Simulation summary

| Formula | Symmetry | System | Functional | G0W0 hole effective mass along the heaviest direction [mₑ] | Assured hole DOS mass mdh from single-shot GW [mₑ] | G0W0 Fermi surface complexity factor for holes | Assured Fermi surface complexity factor for holes from G0W0 |
|---|---|---|---|---|---|---|---|
| YTa3O6 | P-62m | start: r²SCAN, carriers: both | G0W0@r2SCAN | 1.04 | 0.75 | 1.0 | 1.0 |